Simulation summary

According to HSE, Sc2CuO4 (I4/mmm, tetragonal) has a density of electronic states g(E) within roughly 0.2 eV on either side of the Fermi level of 0.073 states/eV per atom. According to TPSS, Hf2Ir2Co2ZnIn (P-4m2, tetragonal) has a density of electronic states g(E) within roughly 0.2 eV on either side of the Fermi level of 0.329 states/eV per atom, a DOS spin polarization near E_F of 74.13 % and a maximum atom-resolved spin moment of 0.786 Bohr magnetons. According to AM05, Zr6AgSn (Pm-3) has a density of electronic states g(E) within roughly 0.2 eV on either side of the Fermi level of 0.667 states/eV per atom. At the r²SCAN-L level, Ti3Co2Au3 (P-62m, hexagonal) shows a density of electronic states g(E) within roughly 0.2 eV on either side of the Fermi level of 0.736 states/eV per atom. According to SOGGA, CrV2WN4 (P-6m2, hexagonal) (under uniaxial strain of +1.5% in the [0001] direction) has a density of electronic states g(E) within roughly 0.2 eV on either side of the Fermi level of 0.536 states/eV per atom, an energy relative to the unstrained structure of 4.768 meV atom⁻¹ and an axial stress under uniaxial loading (tensile positive) of 11.96 GPa. At the DFT-LDA level, TaCr7 (I4/mmm, tetragonal) (P = 6 GPa) shows a density of electronic states g(E) within roughly 0.2 eV on either side of the Fermi level of 0.629 states/eV per atom. At the HSE12s+SOC level, Hf5Hg4Al (P4/mmm, tetragonal) shows a density of electronic states g(E) within roughly 0.2 eV on either side of the Fermi level of 0.742 states/eV per atom. According to HSE12, Au5Bi (P2/m) (remark: doubtful: it relaxed to a cell whose proportions differ from the given one's by over 8%) has a density of electronic states g(E) within roughly 0.2 eV on either side of the Fermi level of 0.263 states/eV per atom. According to DFT-LDA, SrRu2Pb2 (I4/mmm) has a density of electronic states g(E) within roughly 0.2 eV on either side of the Fermi level of 0.862 states/eV per atom. At the r²SCAN level, CoPdNi2Si4 (Pm) (+1.5% biaxial strain in the (001) plane) shows a density of electronic states g(E) within roughly 0.2 eV on either side of the Fermi level of 0.251 states/eV per atom, an energy relative to the unstrained structure of 5.142 meV atom⁻¹ and an average in-plane stress (tensile positive) of 4.394 GPa. According to HSE, TaGe (Fm-3m) has a density of electronic states g(E) within roughly 0.2 eV on either side of the Fermi level of 0.497 states/eV per atom, a mean Fermi velocity ⟨v_F⟩ of 7.181 10⁵ m/s, a Voigt–Reuss–Hill shear modulus of 75.23 GPa, a Young's modulus (Voigt–Reuss–Hill average) of 196.5 GPa, a C11 of 407.6 GPa and a C12 of 49.03 GPa. According to GGA-PBEsol, δ-TaN (Fm-3m) (at 7.5 GPa) has a density of electronic states g(E) within roughly 0.2 eV on either side of the Fermi level of 0.397 states/eV per atom and a mean Fermi velocity ⟨v_F⟩ of 10.16 10⁵ m/s. At the r²SCAN level, TiVFeCo (F-43m, cubic) (-0.8% (001) biaxial strain) shows a density of electronic states g(E) within roughly 0.2 eV on either side of the Fermi level of 0.770 states/eV per atom, a mean Fermi velocity ⟨v_F⟩ of 2.676 10⁵ m/s, a DOS spin polarization near E_F of 62.52 %, a maximum atom-resolved spin moment of 1.508 Bohr magnetons, an energy relative to the unstrained structure of 1.718 meV atom⁻¹ and an average in-plane stress (tensile positive) of -2.479 GPa. According to MVS, CuInSn (F-43m) (-1% uniaxial strain along [100]) has a density of electronic states g(E) within roughly 0.2 eV on either side of the Fermi level of 0.323 states/eV per atom and a mean Fermi velocity ⟨v_F⟩ of 11.54 10⁵ m/s. According to vdW-DF3-opt2, Sc2Mn2Ga2C (C2/m, monoclinic) (P = 20 GPa) has a density of electronic states g(E) within roughly 0.2 eV on either side of the Fermi level of 0.499 states/eV per atom. According to BLYP, Sc2SbS (R-3m) has a density of electronic states g(E) within roughly 0.2 eV on either side of the Fermi level of 0.513 states/eV per atom and a mean Fermi velocity ⟨v_F⟩ of 4.306 10⁵ m/s. According to LDA (VWN), Al3Cu4 (I4/mmm, tetragonal) (under uniaxial strain of +1% in the [001] direction) has a density of electronic states g(E) within roughly 0.2 eV on either side of the Fermi level of 0.197 states/eV per atom. At the GGA-PBEsol level, Zr2FeIr2CoAl2 (P-4m2, tetragonal) (under uniaxial strain of +0.5% in the [001] direction) shows a density of electronic states g(E) within roughly 0.2 eV on either side of the Fermi level of 0.327 states/eV per atom, a DOS spin polarization near E_F of -5.65 %, a maximum atom-resolved spin moment of 0.953 Bohr magnetons, an energy relative to the unstrained structure of 0.163 meV atom⁻¹ and an axial stress under uniaxial loading (tensile positive) of 0.811 GPa. At the r²SCAN level, ZrTa2Ti3Sn3 (Amm2, orthorhombic) shows a density of electronic states g(E) within roughly 0.2 eV on either side of the Fermi level of 0.545 states/eV per atom, a Voigt–Reuss–Hill shear modulus of 44.59 GPa, a Young's modulus (Voigt–Reuss–Hill average) of 120.9 GPa, a polycrystalline Poisson's ratio ν (Hill average) of 0.355, a longitudinal acoustic velocity (polycrystalline average) of 4.691 km/s and a S-wave velocity of the polycrystalline material of 2.224 km/s. According to GGA-PBEsol, Na2IrF6 (P-31m, trigonal) (+0.5% (0001) biaxial strain) has a density of electronic states g(E) within roughly 0.2 eV on either side of the Fermi level of 0.839 states/eV per atom, a DOS spin polarization near E_F of -98.06 %, a maximum atom-resolved spin moment of 0.553 Bohr magnetons, an energy relative to the unstrained structure of 0.128 meV atom⁻¹ and an average in-plane stress (tensile positive) of 0.277 GPa. According to vdW-DF-cx, TiV2NiSi2 (R-3m, rhombohedral) (remark: doubtful: the average over energy may be far from the value at the Fermi level itself, and can even change the other way) has a density of electronic states g(E) within roughly 0.2 eV on either side of the Fermi level of 1.030 states/eV per atom. At the WC level, La3Au2 (I4/mmm, tetragonal) shows a density of electronic states g(E) within roughly 0.2 eV on either side of the Fermi level of 1.054 states/eV per atom. According to OFR2, HfFeNi6 (P4/mmm, tetragonal) (under uniaxial strain of +1% in the [001] direction) has a density of electronic states g(E) within roughly 0.2 eV on either side of the Fermi level of 0.578 states/eV per atom, a DOS spin polarization near E_F of -45.70 % and a maximum atom-resolved spin moment of 3.095 Bohr magnetons. According to GGA-PBEsol, YCr2Si2 (I4/mmm, tetragonal) (-2% (001) biaxial strain) has a density of electronic states g(E) within roughly 0.2 eV on either side of the Fermi level of 0.465 states/eV per atom, a maximum atom-resolved spin moment of 1.683 Bohr magnetons, an energy relative to the unstrained structure of 9.416 meV atom⁻¹ and an average in-plane stress (tensile positive) of -4.737 GPa. Experimentally, unstrained FePt3 (Cu3Au type, Pm-3m) has an ordered moment of 3.3 μB (for Fe, 0 K, saturation moment). According to r²SCAN, isoferroplatinum (FePt3) (under uniaxial strain of -0.8% in the [111] direction) (remark: not the ground state) has a density of electronic states g(E) within roughly 0.2 eV on either side of the Fermi level of 0.754 states/eV per atom, a mean Fermi velocity ⟨v_F⟩ of 4.183 10⁵ m/s, a DOS spin polarization near E_F of -26.23 %, a maximum atom-resolved spin moment of 3.507 Bohr magnetons, an energy relative to the unstrained structure of 0.917 meV atom⁻¹ and an axial stress under uniaxial loading (tensile positive) of -2.438 GPa. According to rSCAN, NbS2 (P-6m2, hexagonal) (P = 4 GPa) has a density of electronic states g(E) within roughly 0.2 eV on either side of the Fermi level of 0.847 states/eV per atom and a mean Fermi velocity ⟨v_F⟩ of 2.662 10⁵ m/s. At the AM05 level, In4NP2Sb (P3m1, trigonal) shows a density of electronic states g(E) within roughly 0.2 eV on either side of the Fermi level of 0.126 states/eV per atom. According to HSE, CaAuSb (P63mc) has a density of electronic states g(E) within roughly 0.2 eV on either side of the Fermi level of 0.019 states/eV per atom. According to MVS, Ag8Ni (I4/mmm, tetragonal) (+1.5% (001) biaxial strain) has a density of electronic states g(E) within roughly 0.2 eV on either side of the Fermi level of 0.319 states/eV per atom. At the r²SCAN level, MnFe3B4 (Pmm2, orthorhombic) shows a density of electronic states g(E) within roughly 0.2 eV on either side of the Fermi level of 0.425 states/eV per atom, a DOS spin polarization near E_F of -33.44 % and a maximum atom-resolved spin moment of 2.505 Bohr magnetons. At the r²SCAN level, Ag3In2 (Fddd, orthorhombic) shows a density of electronic states g(E) within roughly 0.2 eV on either side of the Fermi level of 0.285 states/eV per atom. At the MVS level, Zn3Ge (P63/mmc, hexagonal) shows a density of electronic states g(E) within roughly 0.2 eV on either side of the Fermi level of 0.313 states/eV per atom.